Computed values

crystal & system & method & remark & E_ads of the molecule (negative = bound) [eV] \\
\hline
methylated a-SiO2 representing SiOCH, with surface densities of 2.8 nm⁻² for Si-CH3 and 1.4 nm⁻² for OH & isopropanol adsorbed, slab cell with a surface area of 1.45 nm² & ωB97M-V//r2SCAN+rVV10 & not checked against measurements; one patch of a glass that a learned potential made; the slab may have a lower form & -0.85 \\